Calculated properties

compound, system, method, remark, thermodynamic charge-state transition energy (+1/0) measured from the valence band top of amorphous ZrO2 [eV]
O-vacancy defect near the interface of an amorphous ZrO2 film on amorphous Al2O3, "3-coordinated site (all Zr) in amorphous ZrO2, 2.0 Å away from interface 1", HISS, one site in one model; a metastable level in HSE06; a nearby site is lower; a lower state of another sort isn't counted; the same calculation in HSE06 missed its lab check, 4.73